DFT results

r²SCAN+rVV10 predicts that CsInP2S7 [C2] has an energy separation between the two highest valence bands of 0.21 eV.

r²SCAN+rVV10 gives C32H26O2 [P-1] an energy separation between the two highest valence bands of 0.54 eV.

r²SCAN+rVV10 predicts that IIn3Te3 [Pnma] has an energy separation between the two highest valence bands of 0.00 eV.

r²SCAN+rVV10 gives C10H9N3O4 [P-1] an energy separation between the two highest valence bands of 0.00 eV.

r²SCAN+rVV10 gives Ca6Te8Th [Fm-3m] an energy separation between the two highest valence bands of 0.00 eV.

DFT-r2SCAN gives GeIrSe [P21] an energy separation between the two highest valence bands of 0.00 eV.

r²SCAN+rVV10 predicts that C30H30O4 [P-1] has an energy separation between the two highest valence bands of 0.10 eV.

r²SCAN+rVV10 gives Tl3Pr2TbS6 [C2/m] an energy separation between the two highest valence bands of 1.07 eV.

DFT-r2SCAN gives AsCsF4 [P21] an energy separation between the two highest valence bands of 0.00 eV.

r²SCAN+rVV10 predicts that C23H15NO [P-1] has an energy separation between the two highest valence bands of 0.03 eV.

r²SCAN+rVV10 predicts that ISeSrTl [R3m] has an energy separation between the two highest valence bands of 0.63 eV.

r²SCAN+rVV10 gives BiClF2 [Cmcm] an energy separation between the two highest valence bands of 0.00 eV.

DFT-r2SCAN predicts that MoN2 [P-6m2] has an energy separation between the two highest valence bands of 2.39 eV.

DFT-r2SCAN predicts that AgCa2F8La [I4/mmm] has an energy separation between the two highest valence bands of 0.00 eV.

DFT-r2SCAN predicts that Na4O4Ti [P-1] has an energy separation between the two highest valence bands of 0.00 eV.

DFT-r2SCAN predicts that N6Na3Pa2Ta [C2/m] has an energy separation between the two highest valence bands of 0.02 eV.